We ran r2SCAN on Be on Ga's site next to a vacancy of Ga in wurtzite GaN [P63mc] (in its lowest form at each charge) (remark: the spin is unsure; not checked against measurements) and found that its transition level above valence band (-1/-2) is 1.29 eV, its pressure coefficient of the transition level's height above the valence band (-1/-2) is 2 meV/GPa and its pressure coefficient of the transition level's depth below the conduction band (-1/-2) is 34 meV/GPa.

We ran r2SCAN on InGaZnO4 (space group R3m) with 6.25% Sc substitution on the Zn sublattice (7.7×10²⁰ cm⁻³) (gallium and zinc occupying different crystal layers, neutral dopant superlattice, r2SCAN cell parameters of the undoped host, SOC excluded) (remark: the same calculation in HSE06 missed its lab check) and found that its optical effective mass along c (undoped host with as many electrons in rigid bands) is 0.395 m_e and its optical effective mass perpendicular to c (undoped host with as many electrons in rigid bands) is 0.389 m_e.

We ran HISS on carbon interstitial close to the amorphous HfO2/amorphous In3GaZn2O8 interface (0.9 Å into the amorphous In3GaZn2O8 from interface 2, bonded to 3 O at charge +4, bonded to 1 In + 2 O at charge +2) (remark: one site in one model; shallow levels aren't counted; includes a wider rearrangement of the stack; its depth differs with its charge) and found that its stable charge across the gap of amorphous In3GaZn2O8 is 4 e.

We ran r²SCAN+rVV10//rev-vdW-DF2 on C6H6* → cyclo[CCHCHCHCHCH]* + H* on the Pt(111) surface (remark: the same calculation in rev-vdW-DF2 missed its lab check) and found that its activation barrier from the adsorbed reactant is 1.50 eV and its energy of the transition state relative to the gas-phase reactant is -1.08 eV.

We ran G0W0 from r²SCAN + r²SCAN relaxation energies on an As_{F} center in rhombohedral YOF (remark: an unsure finite-size correction; the host's gap may be too narrow; not converged with the cell's size; not checked against measurements) and found that its transition level above valence band (+6/+4) is 1.77 eV.

We ran LAK on r²SCAN geometries on an O atom (of a hydroxyl; neighbours Ga at 1.90 Å (which has 4 O), Ga at 1.95 Å (5 O); H at 0.967 Å; 0.97 Å from the defect) at interstitial H (charge +1; as a hydroxyl; nearest metals Ga at 2.4 Å, Ga at 2.5 Å, Zn at 2.9 Å, In at 3.1 Å and Ga at 3.2 Å) in amorphous In-Ga-Zn oxide (In:Ga:Zn = 1:2:1) (remark: such values missed their lab check; a learned potential made the glass; the sign means little, as η is near 1) and found that its quadrupole coupling C_Q of ¹⁷O is -7.20 MHz and its field-gradient asymmetry η is 0.96.

We ran r²SCAN-D4//ωB97X-D3(BJ) on an intermediate of the gas-phase protolysis Ru(CH2CHCH2)2(cod) + HI → Ru(CH2CHCH2)(cod)I + CH3CHCH2 (singlet, whose only reacting bonds are the old Ru-C and the new H-C; cod: 1,5-cyclooctadiene) (remark: not checked against measurements) and found that its enthalpy at 298 K relative to the separated reactants is 25.2 kJ/mol.

When diffusion of the B interstitial or interstitialcy along the Σ3 (112)[1-10] symmetric tilt grain boundary in diamond-cubic Si (q = 0) is calculated with PBEsol (remark: not checked against measurements), the migration barrier (along [1-10]) is 1.20 eV and the migration barrier (along [11-1]) is 1.55 eV.

We ran ωB97M-V/SMD//B3LYP-D4 with no outer waters on the aqueous conversion of [Fe(CH2N5)(OH)(H2O)4] (octahedral, quintet, ligand bound by 1 ring N) to [Fe(CH2N5)(OH)(H2O)3] (trigonal bipyramidal, quintet, ligand bound by 1 ring N) (balanced by liquid water; ligand, in any protonation state: 5-aminotetrazolate) (remark: not checked against measurements) and found that its standard Gibbs energy change at 25 °C is -4.5 kJ/mol.

When C on O's site next to F on O's site in HfO2 [Pca21] (charge +2, spin 1/2, on the O site with 3 Hf at a mean 2.10 Å and the O site with 3 Hf at a mean 2.10 Å, about C1 symmetry, nucleus: Hf with 6 O at 2.09 to 2.30 Å and 1 C at 2.23 Å, 2.23 Å from the atom with the most spin) is calculated with HSE06 (remark: the electron may be partly the host's own; the isotropic part lacks core polarization), the isotropic ¹⁷⁷Hf hyperfine coupling a is 28.6 MHz and the axial ¹⁷⁷Hf hyperfine coupling b (A∥ = a + 2b) is 7.15 MHz.

We ran LAK on r²SCAN geometries on a Ga atom (bonded to 5 O; 2.58 Å from the defect) at interstitial H (charge -1; as a hydroxyl; nearest metals Ga at 2.4 Å, Ga at 2.6 Å, In at 2.6 Å, Ga at 2.7 Å and In at 3.0 Å) in a-InGaO (In:Ga = 1:2) (remark: such values missed their lab check; a learned potential made the glass; metals trap two of the electrons, and in HSE06 such forms are almost never as stable as charge +1) and found that its quadrupole coupling C_Q of ⁷¹Ga is 24.4 MHz.

We ran LAK ΔSCF on r²SCAN geometries on a Ti atom (bonded to 1 C at 2.09 Å and 5 N at 2.10 to 2.17 Å; bonded to the added C; 2.3 Å into the electrode from the electrode's outer plane that the polarization points towards) at C on N's site (1.1 Å into the electrode from the electrode's outer plane that the polarization points towards) in a stack of TiN(111)/Hf0.5Zr0.5O2 (orthorhombic)/TiN(111) + 5.6 O/nm² (remark: atoms' shifts narrowly missed their lab check; one small model of the interface; the oxide has a head-to-head domain wall) and found that its core-level Ti 2p3/2 binding energy (from the Fermi level, calibrated to one measured line) is 454.97 eV and its core-level Ti 2p binding-energy shift (relative to the mean line inside the electrode without the defect) is -0.05 eV.